Sr2AgIn3 intermetallic (No. 8) by TPSS -> DOS within ~0.2 eV of EF 0.512 states/eV per atom